Task: estimate the DFT (r2SCAN) result for Sn at the Σ11 (332)[1-10] symmetric tilt grain boundary in bcc Mo (one solute atom per 0.93 nm²) (remark: not checked against measurements).
Answer: FS segregation energy with the solute staying at the site exposed by cleavage, substitutional site in bulk Mo as zero (negative = bound) -2.07 eV

Task: estimate the rev-vdW-DF2 result for the band of the antisymmetric C-H stretch of CH3 bonded to Ga (4 modes per cell) at the reacting site after the step O-H* + GaMe3 → O-GaMe2* + CH4 on OH-terminated α-cristobalite SiO2(101) with 4.9 single Si-OH groups per nm² (cell area 1.6 nm²) (remark: the product may have lower forms).
Answer: average length of the stretching bonds 1.100 angstrom

Task: estimate the ωB97M-V//ωB97X-D3(BJ) result for the dissociative ionization channel Ir(allyl)(g) + e⁻ → Ir(g) + allyl⁺(g) + 2 e⁻ (remark: not checked against measurements; unsure, as CCSD(T) disagrees; includes a large, rough spin-orbit shift).
Answer: 0 K thermochemical threshold energy 10.92 eV

Task: estimate the hybrid DFT (HSE06) result for a niobium–vacancy defect pair (Nb_Hf–V_O) in m-HfO2 (oxygen site having 3 hafnium neighbours, mean distance 2.08 Å, excess of spin-up over spin-down worth 0 μB at charge +3 and 1 μB at charge +2) (remark: the pair isn't bound at some charges; such values missed their lab check).
Answer: PL band width W(0 K) for electron capture by the +3 state 0.52 eV

Task: estimate the DFT (PBEsol) result for a single Ag adatom on Ru(0001), with a quarter layer of O in hcp hollows (2×2) (before reaction with the surface) (remark: the same calculation in r2SCAN+rVV10 missed its lab check).
Answer: energy gain on adsorption of an isolated atom, E(slab) + E(free atom) − E(adatom/slab) 2.51 eV

Task: estimate the RPBE//r2SCAN+rVV10 result for the reaction AsH3(g) → AsH2* + H* (dissociative adsorption) at the two atoms of one dimer (bare Si and bare Si) on 2×1-reconstructed clean Si(001) (2.36 nm² surface cell) (remark: r2SCAN+rVV10 missed its lab check on barriers).
Answer: ΔE‡ (from the adsorbed state) 0.53 eV, ETS relative to separated reactants 0.10 eV and reverse reaction barrier 1.97 eV

Task: estimate the r2SCAN + Boltzmann transport with a constant mean free path result for CaIn2 (space group P63/mmc) (r2SCAN lattice parameters and atomic positions) (remark: not checked against measurements).
Answer: three-axis average of the transverse orbital MR at a field-mean free path product of 100 T nm 1.7 %, three-axis average of the transverse orbital MR at a field-mean free path product of 1000 T nm 94 %, orbital Δρ∥/ρ0 averaged over three axes at Bℓ = 100 T·nm 0.26 % and orbital Δρ∥/ρ0 averaged over three axes at Bℓ = 1000 T·nm 5.2 %

Task: estimate the r2SCAN-D4//ωB97X-D3(BJ) result for the gas-phase dissociative ionization e⁻ + SnMe(NMe2)2 → SnMe(NMe2) + NMe2⁺ + 2 e⁻ (remark: not checked against measurements; a ground state's spin is unsure; the ion is taken intact, though it has a lower isomer).
Answer: 0 K thermochemical threshold energy 9.63 eV